Simulation summary

PBEsol + Landauer transport run on C at the (221)[1-10] Σ9 STGB of fcc Cu, interstitial occupancy, solute areal density of 2.61×10¹⁴ cm⁻² (remark: the same calculation in r2SCAN missed its lab check on pure metals' clean boundaries) finished: added area-specific resistance vs. the undoped boundary = 0.149 fΩ m², Sharvin-corrected specific resistance = 0.395 fΩ m², average electron reflection coefficient = 31.0 %, specific Landauer conductance (per unit area) = 0.7867 ×10¹⁵ S/m²